DFT results

Q: What does HSE06@PBE give for a two-dimensional crystal of Ga₄Se₃S?
A: The calculated minimum direct band gap is 2.975 eV.

Q: What does DFT (PBEsol) give for ScTaN2 in P63/mmc (+3% shear strain between [0001] and [1-100])?
A: The mean nearest-neighbor separation is 2.170 Å, the shortest N nearest-neighbour distance is 2.162 Å and the longest N–neighbour distance in the first coordination sphere is 2.233 Å.

Task: estimate the DFT (PBEsol) result for VNiTe₄ in P2₁/m, No. 11.
Answer: shortest Te nearest-neighbour distance 2.535 Å and longest Te–neighbour distance in the first coordination sphere 2.714 Å

Task: estimate the DFT (PBEsol) result for Pb₂OF₅ in C2/m, No. 12 (keeping the Sn₂OF₅ lattice).
Answer: calculated minimum direct band gap 1.665 eV

Q: What does GW (G0W0@PBE) give for Ca₂BaSb₂ in P3̄m1, No. 164 (keeping the BaCa₂Bi₂ lattice)?
A: The calculated E_gap is 1.9 eV.

Q: What does MACE-MPA-0 (machine-learned potential) give for CuLi₂NaO₂ in I4mm, No. 107 (remark: without LO-TO splitting)?
A: The ω_max(Γ) is 625 cm^-1.

Task: estimate the DFT (r2SCAN) result for CuGaW2O8 in P2 (-2.4% uniaxial strain along [001]).
Answer: strain energy per atom 4.477 meV atom⁻¹ and longitudinal stress in uniaxial tension (+) or compression (−) -5.560 GPa

Task: estimate the MACE-MPA-0 (machine-learned potential) result for Au₂Ti in I4/mmm, No. 139 (under biaxial strain of +0.8% in the (001) plane).
Answer: strain energy per atom 1.905 meV atom⁻¹ and half-trace of the in-plane stress tensor (compression negative) 2.178 GPa